According to ωB97M-V without VV10//ωB97X-D3(BJ), gaseous XeF (name: xenon monofluoride) (remark: not checked against measurements) has a mean static electronic polarisability of 5.81 Å³.
According to B2GP-PLYP-D3(BJ)//ωB97X-D3(BJ), I⁻ formation from gas-phase CoI by electron attachment with loss of atomic Co (remark: not checked against measurements) has a 0 K thermochemical threshold energy of -0.08 eV.
At the r2SCAN-D4/SMD//B3LYP-D4 level, water-induced Si–Si backbond rupture in an aqueous medium at a Si(100) site modeled as Si(OH)F-Si on an edge of a Si10 cage with H termination (microsolvated by 3 additional waters, in pure water, direct adduct-free channel) (remark: this method missed its lab check; the change with temperature is unreliable) shows a log10 of the reaction rate per bond in 1/s from the Eyring equation for pure water at 80 °C of 1.3 and a log10 of the reaction rate per bond in 1/s from the Eyring equation for pure water at 160 °C of 1.8.
According to optB88-vdW//rev-vdW-DF2, the surface reaction Si2H6_ads → SiH3SiH2_ads + H_ads on Mo(110) with 3.6 × 10¹⁴ cm⁻² of preadsorbed Br (supercell area of 1.12 nm²) (remark: the same calculation in rev-vdW-DF2 missed its lab check on clean surfaces' barriers; a reactant or product has no intact minimum; further bonds break past the saddle) has a transition-state energy relative to the gas-phase reactant of -3.43 eV.
At the PBE0-D3(BJ)//ωB97X-D3(BJ) level, the gas-phase dissociative electron attachment e⁻ + CoCl2(NMe3) → CoCl(NMe3)⁻ + Cl (remark: not checked against measurements) shows a 0 K thermochemical threshold energy of 3.99 eV.
According to r2SCAN+rVV10, PhSH adsorbed on amorphous SiO2 with 2.1 OSiMe3 and 2.1 OH per nm² (associative (non-dissociative) adsorption at 0.69 nm⁻²) (remark: one small patch, and a learned potential made the glass) has a shortest H-bond distance r(H···S), surface O-H donor of 2.23 Å and a largest change in d(S–C) from the free to the adsorbed molecule of 0.010 Å.
At the r2SCAN with HSE06 band edges level, indium on the magnesium site (In_Mg) in MgAl2O4 spinel (space group Fd-3m) (Δμ_i = 0 for all elements, relative to the elemental phases) (remark: not checked against measurements) shows a defect formation energy at mid-gap of 3.47 eV and a lowest-formation-energy charge state at midgap of 1 e.
According to rev-vdW-DF2, a single Mo_ad on clean NiSi(010) (standard Pnma setting, b shorter than a and c) (remark: the same calculation in r2SCAN+rVV10 missed its lab check on barriers; the thin slab distorts; the surface is metastable, as it has a lower form) has a lowest-barrier direction's hop activation energy of 2.069 eV.
According to PBEsol on r2SCAN+rVV10 geometries, an unsupported 5-cation-layer ZrO2 (111) slab cleaved from the monoclinic P21/c phase (biaxially strained by -3%, no adsorbates) (remark: not checked against measurements) has a specific surface energy (mean of both faces, relative to the equally strained crystal) of 1.18 J/m², an energy relative to the unstrained bulk monoclinic (P21/c) phase of 399.9 meV per cation, a ΔE_bulk of the parent crystal at the same strain vs. the strain-free m-phase (P21/c) of 57.7 meV per cation and a size of the vacuum-level shift from one face to the other of 0.00 eV.
According to r2SCAN, an In atom (bonded to 6 O at 2.10 to 2.31 Å) in amorphous In-Zn mixed oxide with a molar In-to-Zn ratio of 1:1 (melt-quench model no. 4, without defects) (remark: such values missed their lab check, which had only other elements; a learned potential made the glass) has a nuclear quadrupole interaction constant C_Q(¹¹⁵In) of 257 MHz and an asymmetry parameter η of the electric field gradient tensor of 0.48.
At the optB88-vdW//rev-vdW-DF2 level, an AlH2 adsorbate on γ-phase TiAl(110) with Al termination (remark: the same calculation in rev-vdW-DF2 missed its lab check; some starts fell apart, so it may be short-lived) shows a formation energy relative to Al(s) and H2(g) of -0.57 eV.
At the PBEsol ΔSCF on r2SCAN+rVV10 geometries level, a Hf atom (in C4H15HfN4; bonded to 3 N, and to 2 N of the surface) of the adsorbed product of the step N-Hf(NMe2)3* + N2H4 → N-Hf(NMe2)2(NHNH2)* + HNMe2 (earlier: Hf(NMe2)4 binds at N-H and loses NMe2 as HNMe2) on β-Si3N4(0001) surface with 6.0 NH2 and 6.0 NH groups per nm² (0.67 nm⁻² coverage) (remark: not checked against measurements; the product may have lower forms; less sure for a transition metal in a compound) shows a Hf 4f7/2 binding energy shift relative to Hf bonded to 4 N in gas-phase Hf(NMe2)4 of -1.16 eV.
According to PBEsol, magnesium on the carbon site (Mg_C) in 4H-SiC (4H, C(k) site, q = +2, 2 unpaired electrons, off-center Mg) (remark: its small supercell probably lowers the symmetry; from a small supercell, whose images affect the defect strongly) has a d(Mg–Si) for the nearest Si atom among the neighbours of Mg and of its original site of 2.28 Å, a stretching constant k(Mg–Si) for the nearest Si among atoms neighboring Mg or its starting site of 11.6 eV/Å², a distance r(Mg–Si) for the 2nd to 4th nearest of the Si atoms adjacent to Mg or to its site before relaxation of 2.43 Å and a stretching constant k(Mg–Si) for the 2nd–4th nearest Si among atoms neighboring Mg or its starting site of 7.3 eV/Å².
According to ωB97M-V//ωB97X-D3(BJ), the gas-phase F-loss channel [CFBr]⁺ → [CBr]⁺ + F (remark: not checked against measurements) has a dissociation energy at 0 K of 3.91 eV.
According to HISS, a native oxygen interstitial (O_i) in monoclinic HfO2 (spin-polarized, total moment 1 μB at charge state +1 and 0 μB at charge state 0) has a ΔQ (+1/0) of 6.31 amu^½ Å and a largest atomic displacement between the +1 and 0 charge states of 0.87 Å.
According to PBEsol (partly with r2SCAN force constants) + T-matrix and Boltzmann transport, fluorine on the oxygen site (F_O) in wurtzite ZnO (charge state +1, free-carrier scattering neglected, defect concentration 1 × 10²⁰ cm⁻³, directionally averaged) (remark: the same calculation in r2SCAN missed its lab check on dopants that give free carriers; the defect's scattering is probably a little low) has a phononic thermal conductivity k_ph at 200 K of 62.0 W/m·K, a phononic thermal conductivity k_ph at 400 K of 27.9 W/m·K and a phononic thermal conductivity k_ph at 600 K of 17.2 W/m·K.